compound, case, functional, shortest Sn-O distance to the leaving ligand in the reactant [Å], longest Sn-O distance to the leaving ligand in the reactant [Å], total Wiberg-Mayer bond order to the leaving ligand, Bader charge on the leaving ligand in the reactant [e], electronic dissociation energy to unrelaxed fragments [kJ/mol]
gas-phase reaction SnCl3(hfac) → SnCl3 + hfac, hfac: hexafluoroacetylacetonato, PBE0-D3(BJ), 2.073, 2.192, 0.79, -0.67, 343